{"formula": "Ba2Ca3Sb4", "sg": "P21/c", "xc": "r2SCAN+rVV10", "computed Eg [eV]": 0.73}
{"formula": "monoclinic Ba3Ge2N2", "sg": "P2_1/m, no. 11", "xc": "r2SCAN+rVV10", "avg. Bader vol. (Ba) [Å^3]": 28.1, "avg. Bader vol. (Ge) [Å^3]": 29.9, "avg. Bader vol. (N) [Å^3]": 17.4}